Calculated properties

| compound | symmetry | case | method | result |
|---|---|---|---|---|
| tetragonal Fr2AsOCl4F | I4mm | -0.8% uniaxial strain parallel to [001] | DFT-HSE06 | lattice parameter a 7.204 Å; c-axis lattice parameter 10.67 Å; calculated density 4.183 g/cc; mean nearest-neighbour (NN) spacing 2.422 Å; smallest first-neighbour distance of oxygen 1.650 Å; distance from oxygen to the furthest atom in its first coordination sphere 1.650 Å |
| tetragonal ZnCdTl2F6 | P4/mmm | biaxial ε_∥ = -1.2%, (001) plane | DFT-r2SCAN | lattice parameter a 4.248 Å; c-axis lattice parameter 8.538 Å; calculated density 7.550 g/cc; mean nearest-neighbour (NN) spacing 2.236 Å; smallest first-neighbour distance of fluorine 1.960 Å; distance from fluorine to the furthest atom in its first coordination sphere 2.124 Å |